DFT-r2SCAN predicts that CuPt-ordered In0.5Al0.5P (-2% isotropic strain within the (0001) plane) has a strain energy Es of 10.09 meV per atom and an average of the two in-plane principal stresses (tension taken as positive) of -3.599 GPa.
optB88-vdW predicts that 3R-WSe2 (-0.5% isotropic strain within the (0001) plane) has a strain energy Es of 0.712 meV per atom and an average of the two in-plane principal stresses (tension taken as positive) of -1.089 GPa.
DFT-r2SCAN gives LaBrClI (Pm, #6) (shear strain of +3.38% between the [100] and [010] directions) a strain energy Es of 2.440 meV per atom and a tangential stress of 0.714 GPa.
DFT-r2SCAN predicts that Na2SnGeCl6 (R3, #146) (-1.5% strain along [1-100], no Poisson relaxation) has a strain energy Es of 0.300 meV per atom and a uniaxial stress (tension positive) of -0.221 GPa.
mBEEF gives chalcopyrite CdSiAs2 (+1% isotropic strain within the (100) plane) a strain energy Es of 1.287 meV per atom and an average of the two in-plane principal stresses (tension taken as positive) of 1.000 GPa.
vdW-DF predicts that RuIn3 (P4_2/mnm, #136) (+2.4% strain along [110], no Poisson relaxation) has a strain energy Es of 5.409 meV per atom and a uniaxial stress (tension positive) of 2.849 GPa.
rev-vdW-DF2 predicts that SrLi2GeS2Se2 (C2) (-2% biaxial strain in the (001) plane) has a strain energy Es of 4.874 meV per atom and an average of the two in-plane principal stresses (tension taken as positive) of -1.741 GPa.
DFT-PBEsol gives Cu2Ga2STe3 (C2, #5) ((001)-plane biaxial strain: +2%, cell clamped out of plane) a strain energy Es of 8.200 meV per atom and an average of the two in-plane principal stresses (tension taken as positive) of 2.574 GPa.
r2SCAN+D3(BJ)-ATM gives K2Na2MgZn3P4 (Fmm2, #42) (+2% axial strain in the [100] direction) a strain energy Es of 2.089 meV per atom and a uniaxial stress (tension positive) of 1.555 GPa.
Stillinger-Weber (force field) predicts that Cd3Zn3S2Te4 (P3m1, #156) (shear strain of +1.12% between the [1-100] and [0001] directions) has a strain energy Es of 0.254 meV per atom and a tangential stress of 0.263 GPa.
DFT-r2SCAN gives Sr2SnO4 (Cmce, #64) ((100)-plane biaxial strain: -3%, cell clamped out of plane) a strain energy Es of 28.06 meV per atom and an average of the two in-plane principal stresses (tension taken as positive) of -10.89 GPa.
PET-MAD-S 1.6 (machine-learned potential) gives IrRhPt10 (C2/m, #12) (+1.5% isotropic strain within the (001) plane) a strain energy Es of 3.977 meV per atom and an average of the two in-plane principal stresses (tension taken as positive) of 2.733 GPa.